Simulation summary

Q: What does r2SCAN give for Cr6C3N in R3?
A: The saturation magnetization is 0.36 T and the spin polarisation at the Fermi level is -13 %.

Q: What does r2SCAN+rVV10 give for CuRb2Br2Cl2 in Cmce?
A: The second-order elastic constant C11 is 43.7 GPa, the second-order elastic constant C12 is 10.4 GPa, the second-order elastic constant C13 is 10.4 GPa, the second-order elastic constant C22 is 36.8 GPa, the second-order elastic constant C23 is 8.0 GPa and the second-order elastic constant C33 is 36.8 GPa.